Crystal & Symmetry & Method & Remark & Energy of mixing from Rb2AgInBr6 and Rb2AgInCl6 in the Fm-3m structure [meV/atom] \\
\hline
Rb₂AgInBrCl₅ & I4mm & PBEsol & doubtful: the cell and its end members may not have kept one structure & 2.745 \\